Simulation summary

Crystal  Case  Theory  Remark  Quadrupole coupling C_Q of ⁶⁷Zn [MHz]  Field-gradient asymmetry η
low-density amorphous structure of InGaZnO4 at 5.24 grams per cubic centimetre  Zn atom (bonded to 4 O at 1.90 to 2.06 Å), defect-free, quenched sample 5  r2SCAN  such values missed their lab check; a learned potential made the glass  -23.1  0.44